Simulation summary

## low-density non-crystalline InGaZnO₄ (mass density 5.24 g/cm³), O atom (bonded to 1 In, 2 Ga and 1 Zn; 3.29 Å from the defect) at interstitial H (charge +1; as a hydroxyl; nearest metals In at 2.6 Å, Zn at 2.6 Å, Ga at 2.7 Å, In at 2.8 Å and Zn at 2.8 Å)
HSE06 on r²SCAN geometries results
remark: such values missed their lab check; a learned potential made the glass
oxygen-17 quadrupolar coupling C_Q: 5.14 MHz